| Formula | System | Theory | Remark | Result |
|---|---|---|---|---|
| a free-standing (001) film of 2 cation layers cut from antipolar orthorhombic (Pbca) ZrO2 | indexed on a 10.1 × 5.3 × 5.1 Å cell, bare | r2SCAN+rVV10 | this method missed its lab check; the film left that phase as it relaxed, and what it became depends on the search | cation layer 1–2 spacing change vs. bulk (layer 1 at surface, avg. of both sides) 8.4 % |
| freestanding (111)-oriented film of cubic HfO2 (P-43m, 5 cation layers thick) | 2 O replaced by NH on each surface per 44 Å² cell | r2SCAN+rVV10 | not checked against measurements; the film left that phase as it relaxed, and what it became depends on the search; sensitive to the arrangement of H | cation interlayer relaxation Δd_1,2 vs. bulk (counted from the higher-E_vac surface) -0.2 %; cation interlayer relaxation Δd_2,3 vs. bulk (counted from the higher-E_vac surface) 1.9 %; cation interlayer relaxation Δd_3,4 vs. bulk (counted from the higher-E_vac surface) 1.6 %; cation interlayer relaxation Δd_4,5 vs. bulk (counted from the higher-E_vac surface) 1.5 % |
| unsupported (110) nanosheet comprising 8 cationic layers of orthorhombic Pca21-Hf0.5Zr0.5O2 | unpassivated surfaces, -3% equibiaxial strain, polar direction c, Hf and Zr ordered in alternate layers | r2SCAN+rVV10 | this method missed its lab check; it may have no barrier to the lower form; only metastable | cation layer 1–2 spacing change vs. bulk (layer 1 at surface, avg. of both sides) -15.2 %; cation layer 2–3 spacing change vs. bulk (layer 1 at surface, avg. of both sides) 7.0 %; cation layer 3–4 spacing change vs. bulk (layer 1 at surface, avg. of both sides) -4.5 %; cation layer 4–5 spacing change vs. bulk (layer 1 at surface, avg. of both sides) 2.5 % |